{"compound": "potassium silver telluride KAgTe", "space_group": "No. 129", "method": "hybrid DFT (HSE06)", "calculated min. direct gap [eV]": 1.67}
{"compound": "defect stannite HgIn2Te4", "method": "hybrid DFT (HSE06)", "calculated min. direct gap [eV]": 1.20, "observed": "band gap = 0.9 eV (defect stannite, single crystal, 300 K, direct, E perpendicular to c, electroreflectance)"}
{"compound": "zinc chloride ZnCl2", "space_group": "No. 162", "method": "hybrid DFT (HSE06)", "calculated min. direct gap [eV]": 3.79}
{"compound": "Ho5O5Br3Cl2", "space_group": "No. 129", "method": "hybrid DFT (HSE06)", "remark": "4f levels left out", "calculated min. direct gap [eV]": 5.75}
{"compound": "Rb2LiAgCl4", "space_group": "I-42d", "method": "hybrid DFT (HSE06)", "calculated min. direct gap [eV]": 4.99}
{"compound": "chernovite (YAsO4)", "method": "hybrid DFT (HSE06)", "calculated min. direct gap [eV]": 6.11}
{"compound": "KAgPdF6", "space_group": "I-4", "method": "hybrid DFT (HSE06)", "calculated min. direct gap [eV]": 3.48}
{"compound": "Cs2PdBr4", "space_group": "Cmce", "method": "hybrid DFT (HSE06)", "calculated min. direct gap [eV]": 1.79}
{"compound": "AgSH", "space_group": "No. 40", "method": "hybrid DFT (HSE06)", "calculated min. direct gap [eV]": 2.08}
{"compound": "Li2CaSiSe4", "space_group": "No. 121", "method": "hybrid DFT (HSE06)", "calculated min. direct gap [eV]": 2.71}
{"compound": "barium tin tungsten oxide Ba2SnWO6", "space_group": "No. 146", "method": "hybrid DFT (HSE06)", "calculated min. direct gap [eV]": 2.92}
{"compound": "AcTeI", "space_group": "No. 129", "method": "hybrid DFT (HSE06)", "calculated min. direct gap [eV]": 1.41}